Computed values

LiNp₂Cl₁₁ in Ibam | r2SCAN+rVV10 | calculated band gap: 1.10 eV
Ni₁₄RhAu in Amm2 | DFT (r2SCAN) | Rh-projected spin moment magnitude from a calculation with spin-orbit coupling: 0.65 μB | spin contribution to the total magnetic moment with SOC: 11.31 μB per formula unit
Cs₂IBr in R3̄m | r2SCAN+rVV10 | E_form: -1.89 eV per atom
MgPd₄Te in Amm2 | DFT (r2SCAN) | electronic DOS at the Fermi energy: 0.38 per eV per atom
NiRhTeO₆ in P4₂nm | r2SCAN+U | shear elastic modulus: 96.0 GPa | tensile modulus: 250 GPa | Poisson's coefficient ν: 0.30 | density: 6.65 g/cm3 | bulk modulus −V(∂P/∂V): 210 GPa | universal elastic anisotropy index: 1.6
Ho5Ni2Sb in I4/mcm | DFT (r2SCAN) | E_form: -0.60 eV per atom
BaCuCr₂O₈ in P1̄ | DFT (r2SCAN) | B_0: 51 GPa
K₂GeTe₅ in I4/mcm | r2SCAN+rVV10 | E_form: -0.58 eV per atom
TiNiB₃ in Cmcm | DFT (r2SCAN) | average partial charge on titanium by Bader partitioning: 1.54 e | average partial charge on nickel by Bader partitioning: 0.23 e | average partial charge on boron by Bader partitioning: -0.59 e
InV₂Cl₆ in P3̄1m | r2SCAN+U+rVV10 | real permittivity ε′ at 633 nm: 3.2 | optical dielectric constant (imaginary part, 633 nm): 0.04
TlAgBiBr₆ in P3̄1c | r2SCAN+rVV10 | visible light transmittance of a 10 nm film: 83 % | bandwidth of hyperbolic dispersion: 0.00 eV | absorptive part ε_2 of the interband dielectric function averaged from 800 to 2500 nm: 4.0
YCrS₃ in Pnma | DFT (r2SCAN) | E_form: -1.69 eV per atom